DFT results

crystal  symmetry  system  theory  direction-averaged hole mass mh (harmonic mean) [m_e]
trigonal Al6Se5S  P3m1  +3% biaxial strain in the (0001) plane, other dimensions held  GLLB-SC  0.767